DFT results

When substitutional Mo on the Zn site in ordered Mg0.5Zn0.5Se (space group P-4m2, no. 115) (atomically ordered alloy, growth limit most favourable to defect formation, molybdenum and zinc chemical potentials of 0 and -0.53 eV, respectively, measured from the elements) is calculated with r²SCAN+rVV10 with HSE06 band edges (remark: not checked against measurements), the defect formation energy at the valence band maximum (q = +2) is -0.02 eV, the defect formation energy at the valence band maximum (q = +1) is 1.03 eV, the defect formation energy at the valence band maximum (q = 0) is 2.78 eV, the defect formation energy at the valence band maximum (q = -1) is 5.41 eV and the formation energy with the Fermi level at midgap is 2.50 eV.
We ran LC-ωPBE-D3(BJ)/SMD//B3LYP-D4 on the breaking of the Si-O bond in a cluster model of SiO2, SiF3-OSiH3, on reaction with HF2⁻ in the aqueous phase (+1 explicit H₂O, etchant 1 mol/L, alternative associative pathway (not the lowest-barrier one found)) (remark: this method missed its lab check; rough, as a constrained structure stands in for a saddle; with so few waters the barrier may be far off) and found that its Gibbs free energy of activation ΔG‡ at 25 °C for the greatest climb from the reactants or any previously reached minimum is 33.8 kJ/mol.
When an In atom (bonded to 5 O; to 6 O without the defect; 3.51 Å from the defect) at interstitial H (charge -1; as a hydroxyl; nearest metals In at 2.5 Å, In at 2.6 Å, In at 2.7 Å, Ga at 2.8 Å and Ga at 3.1 Å) in a-InGaO (In:Ga = 2:1) is calculated with LAK on r²SCAN geometries (remark: such values missed their lab check, which had only other elements; a learned potential made the glass; metals trap two of the electrons, and in HSE06 such forms are almost never as stable as charge +1; includes a lasting rearrangement of the glass), the C_Q(¹¹⁵In) is 170 MHz.
When outward diffusion of N at the Ti(0001) surface (1.9 N atoms/nm², from its most stable site up to 2.15 Å deep to that on the surface) is calculated with BEEF-vdW on rescaled rev-vdW-DF2 geometries (remark: the same calculation in rev-vdW-DF2 missed its lab check; magnetic, but relaxed without spin), the overall ΔE‡ (no ZPE correction) is 1.08 eV.
When N on C's site next to a vacancy of C in C (space group Fd-3m) (net spin 2 μB at charge -1 and 1 μB at charge -2) is calculated with HISS (remark: such values missed their lab check), the emission bandwidth at 0 K for electron capture by a center of charge -1 is 0.24 eV and the PL band width W(0 K) for hole capture by the -2 state is 0.22 eV.
When interstitial O near the interface of orthorhombic HfO2(100) on amorphous SiO2 (4.8 Å into the amorphous SiO2 from interface 1, bonded to 2 Si at charge 0, bonded to 2 Si at charge -2, Fermi level at the VBM of orthorhombic HfO2, against O2 molecules) is calculated with HISS (remark: one site in one model; the defect moves or rebonds away from this site; not checked against measurements), the ΔH_f (q = 0) is 1.88 eV.
We ran HSE06 ΔSCF on r²SCAN geometries on an O atom (neighbours Ga at 1.86 Å (which has 4 O), Ga at 1.90 Å (5 O), In at 2.07 Å (5 O); 3.8 Å from the defect) at an O vacancy (charge 0; the missing O was bonded to 1 In and 2 Ga; nearest metals Ga at 1.7 Å, In at 1.8 Å, Ga at 2.4 Å, Ga at 3.4 Å and Ga at 3.4 Å) in a-InGaO (In:Ga = 1:2) (remark: not checked against measurements; a learned potential made the glass; it may ionize in a larger cell) and found that its XPS chemical shift ΔE_b of the O 1s level relative to its mean in the defect-free film is 0.29 eV.
When GaSb (F-43m) with Ge on 6.25% of the Ga sites (1.1×10²¹ cm⁻³) (periodic array of neutral dopants, at the undoped r2SCAN+rVV10 lattice) is calculated with r2SCAN (remark: rough, as the carriers share unlike valleys), the mean lattice strain Δa/a on cell relaxation is 0.294 % and the ratio of linear lattice strain to dopant concentration, ε/N is 2.68 Å^3.
We ran r²SCAN on HSE06 geometries on Ru on Sn's site in rutile SnO2 (space group P42/mnm) (charge +1, spin 3/2, about D2h symmetry, nucleus: O with 3 Sn at 2.04 to 2.08 Å, 3.79 Å from the atom with the most spin, mean of 4 alike) and found that its ¹⁷O C_Q is 6.49 MHz and its site spin magnetisation (Voronoi-cell integration) is 0.016 electrons.
When Si migration by the vacancy mechanism in Ag (space group Fm-3m) (on Ag's site, paired with a vacancy of Ag) is calculated with optB86b-vdW on r²SCAN geometries (remark: not checked against measurements), the E_m (3D) is 0.42 eV, the peak energy of the highest impurity–vacancy exchange step, measured from the most strongly bound impurity–vacancy pair is 0.41 eV and the binding energy of the solute–vacancy pair (positive values mean binding) is 0.07 eV.
We ran TASK on interstitial H near the interface of amorphous HfO2 on amorphous In2O3 (3.2 Å into the amorphous In2O3 from interface 1, bonded to 1 O at charge +1, bonded to 1 In at charge -1) (remark: one site in one model; includes a wider rearrangement of the stack; not converged with the cell's size; the same calculation in HSE06 missed its lab check) and found that its U_eff (q = 0) is -6.05 eV.
When the step in which adsorbed Ti(CH3)Cl3 and adsorbed SiH3 react to give adsorbed Ti(CH3)Cl2 and adsorbed SiH3Cl on Si/Ti-terminated Ti5Si3(0001) is calculated with harmonic transition-state theory on rev-vdW-DF2 (remark: this method missed its lab check on barriers; the program warned about an electronic state; no saddle was found on the path), the log10 of the reverse rate coefficient in s⁻¹ per surface site at 300 °C, for unit coverages of the reacting species is 0.3.
When wurtzite AlN with Nd on 4.17% of the cation sites (stress-free, one quasi-random Al46Nd2N48 cell, lowest unconstrained path found for polarization reversal in 48 formula units) is calculated with r2SCAN (remark: not checked against measurements), the ΔE_sw (switching barrier) is 77.3 meV per formula unit.
We ran r2SCAN on an In atom (neighbours O at 2.08, 2.12, 2.15 and 2.16 Å; nearest metal Zn at 3.12 Å; 2.91 Å from the defect) with the most spin in its sphere at an O vacancy holding one H (charge 0; as H on metal; the missing O was bonded to 3 In; nearest metals In at 2.0 Å, In at 2.2 Å, In at 2.3 Å, Zn at 3.1 Å and In at 3.1 Å) in InGaZnO4 in the amorphous phase (remark: a learned potential made the glass; the structure isn't a minimum in HSE06; it may ionize in a larger cell; this form is never the stable one in HSE06) and found that its spin-up minus spin-down s-electron count in the atomic PAW sphere is 0.079 electrons, its p-electron spin moment of the atom within its PAW sphere is 0.063 electrons and its d component of the site-projected spin magnetisation (PAW sphere) is 0.008 electrons.
When substitutional Na on the Cd site at the Te-core 30° Shockley partial in CdTe (cadmium(II) telluride) (space group F-43m, no. 216) (1/6⟨112⟩ Burgers vector, ⟨110⟩ line direction, (111) glide plane, lowest-energy core among those tried, defects 18.5 Å apart along the line) is calculated with r2SCAN (remark: this method missed its lab check in Si; the core shifts or is rebuilt, so it depends on the defects' spacing; includes the potential of a charged line, which depends on the cell), the binding energy to the dislocation (positive = attractive) at a Fermi level 0.51 eV above the VBM is 0.67 eV and the binding energy to the dislocation (positive = attractive) at a Fermi level 1.12 eV above the VBM is 0.03 eV.
When a surface N atom (bonded to H and 2 Si; donating an H bond to N; level with the adsorbate-free surface's top heavy atom) beside reacted aniline (split into C6H6N (on Si) and H (on N)) on pristine β-Si3N4(10-10) (adsorbed at an areal density of 0.76/nm²) is calculated with PBEsol ΔSCF on r²SCAN+rVV10 geometries (remark: its lab check passed, but had no case like this; other products may be lower), the E_B(N 1s) (adsorbate-free surface E_vac = 0, calibrated to one experimental line) is 403.37 eV and the ΔE_B(N 1s) relative to the substrate line is -0.29 eV.